| Compound | Symmetry | System | Method | Remark | Result |
|---|---|---|---|---|---|
| tetragonal HfO$_2$(1 0 0) | - | 8.9 Å film | PBE0@PBE | - | E$_{vac}$ − E$_{VBM}$ 6.7 eV |
| SnPbPCl | P2/m | - | DFT-PBE | - | highest Γ-point phonon frequency of the simulation cell 248.9 cm-1 |
| Cu2InAlO4 | C2/m | - | SevenNet-l3i5+D3(BJ) (machine-learned potential) | - | minimum optical phonon frequency ω$_{min}$ at the Γ point (imaginary modes negative) 103.5 cm-1 |
| Ni$_3$Sn | Pmmn | - | DFT-PBEsol | doubtful | density of states within about 0.2 eV of the Fermi energy 0.632 states/eV per atom |